First-principles data

Within DD-r²SCAN, the N-vacancy pair (N_O–v_O) in IGZO (P2/m, No. 10) (cation-ordered cell, pair of O sites: 2 Ga + 2 Zn neighbours, average bond length 1.99 Å, and 2 Ga + 2 Zn neighbours, average bond length 2.03 Å, M = 1 μB at charge 0, M = 0 μB at charge -1) (remark: one charge is never the lowest (negative U)) is found to have a charge-state transition level (0/-) referenced to the VBM of 3.49 eV and a charge-state transition level (0/-) under the CBM of 0.59 eV.

The S-Ni pair (S_Si–Niᵢ) in silicon (total magnetic moment 1 μB for q = +1 and 0 μB for q = 0, metastable configuration at q = +1) was studied in DFT (r2SCAN) (remark: it has rearranged away from the named sites; this method missed its lab check), where its charge-state transition level (+/0) referenced to the VBM equals 0.23 eV and its charge-state transition level (+/0) under the CBM equals 0.54 eV.

Within DD-r²SCAN, a missing O atom in monoclinic zirconium oxide (lowest formation energy configuration for each q) (remark: not checked against measurements) is found to have a charge-state transition level (2+/+) referenced to the VBM of 3.98 eV, a pressure coefficient of ε(+2/+1) − EV of -8 meV/GPa and a pressure coefficient of the (+2/+1) transition level relative to the conduction band, as depth below the CBM of 10 meV/GPa.

A Mn-on-W substitution in 2H-tungsten diselenide was studied in DD-RSH-CAM (remark: less sure for a partly filled d or f shell; a charge may not be stable; this method missed its lab check), where its charge-state transition level (+/0) referenced to the VBM equals 0.10 eV, its charge-state transition level (+/0) under the CBM equals 1.41 eV, its charge-state transition level (-/2-) referenced to the VBM equals 1.29 eV and its charge-state transition level (-/2-) under the CBM equals 0.22 eV.

O_i in a-Ga-Zn-O (Ga:Zn = 1:5) (at a site where it rests at charge 0 as a peroxide ion, with O bonded to Zn at 1.97 Å, Zn at 2.26 Å, Zn at 2.31 Å, Zn at 2.35 Å, and O bonded to Zn at 2.01 Å, Zn at 2.16 Å) was studied in hybrid DFT (HSE06) (remark: a learned potential made the glass; not checked against measurements, and a related check on crystals missed; one site in one model), where its charge-state transition level (0/2-) referenced to the VBM equals 1.51 eV.

an adatom of Ti on free-standing monolayer 1T-PtSe2 was studied in dielectric-dependent range-separated hybrid r²SCAN (remark: a charge is only barely stable; such values missed their lab check), where its charge-state transition level (2+/+) referenced to the VBM equals 0.04 eV, its charge-state transition level (2+/+) under the CBM equals 2.43 eV and its absolute (+2/+1) transition level (vacuum level = 0) equals -6.40 eV.

La on Al's site in ScAl7N8 (Cm) (an ordered alloy, on the 2a site with 4 N neighbours at a mean 1.91 Å) was studied in DD-RSH-CAM (remark: less sure for a partly filled d or f shell; the carriers may be the host's own; a charge may not be stable), where its charge-state transition level (2+/+) referenced to the VBM equals 0.56 eV and its charge-state transition level (2+/+) under the CBM equals 5.45 eV.

A Sn-on-Mo substitution in rhombohedral molybdenum(IV) sulfide was studied in G₀W₀@r²SCAN + r²SCAN+rVV10 relaxation energies (remark: not converged with the cell's size; not checked against measurements), where its charge-state transition level (-/2-) referenced to the VBM equals 0.88 eV.

Within r²SCAN+rVV10 with HSE06 band edges, a Si-on-S substitution in tungstenite (tungsten disulphide) (P6₃/mmc, No. 194) is found to have a charge-state transition level (-/2-) referenced to the VBM of 1.24 eV and a charge-state transition level (-/2-) under the CBM of 0.34 eV.

an interstitial Co atom in porous organosilicate glass (SiCOH) with two methyls per three Si atoms (ensemble mean over amorphous models, lowest-energy site in each) was studied in HSE06 on r²SCAN geometries (remark: not checked against measurements; the glass is a bond-switching model; this method may prefer other sites), where its charge-state transition level (+/0) referenced to the VBM equals 4.51 eV and its charge-state transition level (0/-) referenced to the VBM equals 5.62 eV.

Within DD-r²SCAN, a lanthanum–oxygen divacancy (v_La–v_O) in rhombohedral lanthanum aluminum oxide (R3̄c, No. 167) (lowest formation energy configuration for each q) (remark: not checked against measurements) is found to have a charge-state transition level (+/0) referenced to the VBM of 0.79 eV.

Ga on a lattice site in cubic diamond (carbon) was studied in DD-RSH-CAM (remark: this method missed its lab check), where its charge-state transition level (+/0) referenced to the VBM equals 0.29 eV, its charge-state transition level (+/0) under the CBM equals 5.26 eV, its charge-state transition level (0/-) referenced to the VBM equals 1.22 eV and its charge-state transition level (0/-) under the CBM equals 4.34 eV.

Within DD-RSH-CAM, a Ni-on-B substitution in cubic boron nitride (remark: less sure for a partly filled d or f shell; a charge may not be stable; this method missed its lab check) is found to have a charge-state transition level (-/2-) referenced to the VBM of 6.39 eV and a charge-state transition level (-/2-) under the CBM of 0.15 eV.

A Ni-on-Si substitution in zinc blende SiGe (ordered alloy, total magnetic moment 1 μB for q = +1 and 2 μB for q = 0) was studied in hybrid DFT (HSE06) (remark: the same atoms are lower as another defect; the spin is unsure), where its charge-state transition level (+/0) referenced to the VBM equals 0.04 eV and its charge-state transition level (+/0) under the CBM equals 1.05 eV.

substitutional defect Cl_Se in an unsupported 2H-MoSe₂ sheet one monolayer thick was studied in rev-vdW-DF2 (remark: such values missed their lab check), where its charge-state transition level (+/0) referenced to the VBM equals 1.02 eV, its charge-state transition level (+/0) under the CBM equals 0.48 eV, its absolute (+1/0) transition level (vacuum level = 0) equals -4.52 eV, its charge-state transition level (0/-) referenced to the VBM equals 1.70 eV, its charge-state transition level (0/-) under the CBM equals -0.21 eV and its absolute (0/-1) transition level (vacuum level = 0) equals -3.83 eV.

The Zr-vacancy pair (Zr_Hf–v_O) in monoclinic hafnium dioxide (O site with 4 Hf ligands, mean bond length 2.20 Å, net spin moment 1 μB when the charge is +1 and 0 μB when it is 0, metastable geometry at charge +1) was studied in hybrid DFT (HSE06), where its charge-state transition level (+/0) referenced to the VBM equals 3.65 eV and its charge-state transition level (+/0) under the CBM equals 2.07 eV.

Within G₀W₀@r²SCAN + r²SCAN relaxation energies, a La-on-C substitution in 4H-silicon carbide (P6₃mc, No. 186) (lattice site of multiplicity 2 and Wyckoff letter b, bonded to 4 Si, bond lengths averaging 1.88 Å) (remark: less sure for a partly filled d or f shell; an unsure finite-size correction; the host's gap may be too narrow; not converged with the cell's size; not checked against measurements) is found to have a charge-state transition level (4+/3+) referenced to the VBM of 0.43 eV and a charge-state transition level (3+/2+) referenced to the VBM of 1.06 eV.

Within r²SCAN+rVV10 + SOC, N substitutional at the S site of freestanding single-layer 1T-ZrS₂ (remark: such values missed their lab check) is found to have a charge-state transition level (2+/+) referenced to the VBM of -0.35 eV, a charge-state transition level (2+/+) under the CBM of 1.84 eV, an absolute (+2/+1) transition level (vacuum level = 0) of -7.10 eV, a charge-state transition level (+/-) referenced to the VBM of -0.07 eV, a charge-state transition level (+/-) under the CBM of 1.56 eV and an absolute (+1/-1) transition level (vacuum level = 0) of -6.82 eV.

Ta on Al's site in GaAl7N8 (Cm) (an ordered alloy, on the 4b site with 4 N neighbours at a mean 1.89 Å) was studied in r²SCAN with HSE06 band edges (remark: spin-orbit coupling matters here, and is left out; less sure for a partly filled d or f shell; a charge may not be stable; the host's gap may be too narrow), where its charge-state transition level (0/-) referenced to the VBM equals 5.21 eV and its charge-state transition level (0/-) under the CBM equals 0.02 eV.

Ge on Cd's site in wurtzite CdS (P63mc) was studied in DD-RSH-CAM, where its charge-state transition level (2+/0) referenced to the VBM equals 1.99 eV and its charge-state transition level (2+/0) under the CBM equals 0.82 eV.

substitutional OH at the Se site in a freestanding InSe monolayer was studied in hybrid DFT (HSE06) (remark: such values missed their lab check), where its charge-state transition level (+/0) referenced to the VBM equals 1.64 eV, its charge-state transition level (+/0) under the CBM equals 0.63 eV, its absolute (+1/0) transition level (vacuum level = 0) equals -4.80 eV, its charge-state transition level (0/-) referenced to the VBM equals 1.95 eV, its charge-state transition level (0/-) under the CBM equals 0.32 eV and its absolute (0/-1) transition level (vacuum level = 0) equals -4.49 eV.

Within DD-RSH-CAM, interstitial W in HfZrO4 (Cmmm) (remark: a lower state may be missing; spin-orbit coupling matters here, and is left out; less sure for a partly filled d or f shell; this method missed its lab check) is found to have a charge-state transition level (2+/+) referenced to the VBM of 4.68 eV, a charge-state transition level (2+/+) under the CBM of 1.77 eV, a charge-state transition level (+/0) referenced to the VBM of 5.01 eV, a charge-state transition level (+/0) under the CBM of 1.44 eV, a charge-state transition level (0/2-) referenced to the VBM of 5.65 eV and a charge-state transition level (0/2-) under the CBM of 0.80 eV.

Within DD-RSH-CAM, a La-on-Hf substitution in hafnium orthosilicate (I4₁/amd, No. 141) (remark: may be too shallow; less sure for a partly filled d or f shell; a charge may not be stable; this method missed its lab check) is found to have a charge-state transition level (+/0) referenced to the VBM of 1.31 eV, a charge-state transition level (+/0) under the CBM of 7.55 eV, a charge-state transition level (0/-) referenced to the VBM of 1.41 eV and a charge-state transition level (0/-) under the CBM of 7.46 eV.

Within hybrid DFT (HSE06), a Hf-on-Y substitution in YAG (yttrium aluminum garnet) (remark: spin-orbit coupling matters here, and is left out; less sure for a partly filled d or f shell; the host's gap may be too narrow; this method missed its lab check) is found to have a charge-state transition level (+/0) referenced to the VBM of 5.48 eV and a charge-state transition level (+/0) under the CBM of 0.82 eV.

A Sn-on-Hf substitution in CdI2-type hafnium disulphide was studied in DD-RSH-CAM (remark: a charge may not be stable), where its charge-state transition level (-/2-) referenced to the VBM equals 1.97 eV and its charge-state transition level (-/2-) under the CBM equals 0.07 eV.

The C-O pair (C_N–O_N) in β-silicon nitride (lowest formation energy configuration for each q) was studied in DFT (r2SCAN) (remark: the pair may not be bound; its two charges lie on unlike sites or axes; one charge would lose its carrier to a band; not checked against measurements), where its charge-state transition level (2+/+) referenced to the VBM equals -0.20 eV, its pressure coefficient of ε(+2/+1) − EV equals 11 meV/GPa and its pressure coefficient of the (+2/+1) transition level relative to the conduction band, as depth below the CBM equals 3 meV/GPa.

Sn on Si's site in alpha-quartz SiO2 (P3221) was studied in G₀W₀@r²SCAN + r²SCAN relaxation energies (remark: a charge may not be stable; the host's gap may be too narrow; not converged with the cell's size; not checked against measurements), where its charge-state transition level (0/-) referenced to the VBM equals 7.36 eV and its charge-state transition level (-/2-) referenced to the VBM equals 7.27 eV.

Within r²SCAN with HSE06 band edges, a P-on-Si substitution in sinoite (disilicon dinitride oxide) (remark: the host's gap may be too narrow; this method missed its lab check) is found to have a charge-state transition level (+/-) referenced to the VBM of 4.72 eV and a charge-state transition level (+/-) under the CBM of 1.90 eV.

A C-on-Al substitution in α-aluminium oxide (R3̄c, No. 167) (lowest formation energy configuration for each q) was studied in DD-r²SCAN (remark: not checked against measurements), where its charge-state transition level (+/0) referenced to the VBM equals 5.60 eV, its pressure coefficient of ε(+1/0) − EV equals -14 meV/GPa and its pressure coefficient of the (+1/0) transition level relative to the conduction band, as depth below the CBM equals 64 meV/GPa.

A Bi-on-Ga substitution in monoclinic gallia (lowest formation energy configuration for each q) was studied in DFT (r2SCAN) (remark: not checked against measurements), where its charge-state transition level (2+/+) referenced to the VBM equals 1.11 eV, its pressure coefficient of ε(+2/+1) − EV equals 19 meV/GPa and its pressure coefficient of the (+2/+1) transition level relative to the conduction band, as depth below the CBM equals 26 meV/GPa.

A Zn-on-Al substitution in aluminum nitride (lowest formation energy configuration for each q) was studied in DFT (r2SCAN) (remark: one charge would lose its carrier to a band; not checked against measurements), where its charge-state transition level (+/0) referenced to the VBM equals -0.10 eV, its pressure coefficient of ε(+1/0) − EV equals -2 meV/GPa and its pressure coefficient of the (+1/0) transition level relative to the conduction band, as depth below the CBM equals 44 meV/GPa.

Within r²SCAN+rVV10 + SOC, Sb on Sn's site in free-standing monolayer SnS (puckered) (remark: an unsure charge correction; such values missed their lab check) is found to have a charge-state transition level (-/2-) referenced to the VBM of 2.29 eV, a charge-state transition level (-/2-) under the CBM of -0.50 eV and an absolute (-1/-2) transition level (vacuum level = 0) of -2.67 eV.